{"formula": "α-cristobalite SiO2(101) surface with 4.9 single silanol groups per nm²", "case": "band of the Si-O stretch of O bonded to Mo and Si (mixed with the Mo-O stretch of O bonded to Mo and Si; one mode per cell) at the reacting site after the step O-MoCl4* + H2O → O-MoCl3(OH)* + HCl (earlier: MoCl5 binds at O-H and loses Cl as HCl), cell area 1.6 nm²", "xc": "PBEsol", "remark": "such values missed their lab check in r2SCAN+rVV10; the product may have lower forms", "harm. freq. [1/cm]": 956}